Calculations on cleavage through a sheet of interstitial C in the (111) plane of Rh in Fm-3m (4.0 C per nm² or 1 per 4 primitive cells of the plane, neutral cell, cut between atomic planes 2.19 Å apart) with r2SCAN+rVV10 on r2SCAN geometries (remark: not checked against measurements; r2SCAN probably overstates the clean faces' magnetism) yield a change in unrelaxed cleavage energy per C atom with respect to the pristine crystal of -0.39 eV, a maximum traction under rigid separation (estimated at the r2SCAN peak-traction opening) of 37.1 GPa and a relative change in peak traction compared with the pure crystal, estimated at the r2SCAN peak opening of 0.1 %.